The reaction AsH2C(CH3)3(g) → AsHC(CH3)3* + H* (dissociative adsorption) at neighbouring atoms of two dimers in one row (bare Si and bare Si) on 2×1-reconstructed clean Si(001) (surface supercell of 2.36 nm²) was studied in transition-state theory on RPBE//r2SCAN+rVV10 (remark: r2SCAN+rVV10 missed its lab check on barriers; the path was followed in a higher electronic state), where its log10 of the rate constant in s⁻¹ from the adsorbed state at 400 °C equals 11.4, its log10 of the rate constant in s⁻¹ from the adsorbed state at 600 °C equals 11.8, its log10 of the rate constant in s⁻¹ from the adsorbed state at 800 °C equals 12.0 and its log10 of the rate constant in s⁻¹ from the adsorbed state at 1000 °C equals 12.1.
The reaction O-GaMe2* → O-Ga(CH2)* + CH4 (hydrogen transfer between ligands; following O-H* + GaMe3 → O-GaMe2* + CH4; the grafted Ga is bonded to one O and one OH of the surface) on α-cristobalite SiO₂(101) with 4.9 single Si-OH groups per nm² (surface supercell of 1.63 nm²) was studied in transition-state theory on RPBE//r2SCAN+rVV10 (remark: not checked against measurements; a lower path may exist), where its log10 of the rate coefficient for crossing the barrier, in s⁻¹, at 100 °C equals -32.5, its log10 of the rate coefficient for crossing the barrier, in s⁻¹, at 200 °C equals -22.8, its log10 of the rate coefficient for crossing the barrier, in s⁻¹, at 300 °C equals -16.5 and its log10 of the rate coefficient for crossing the barrier, in s⁻¹, at 400 °C equals -12.0.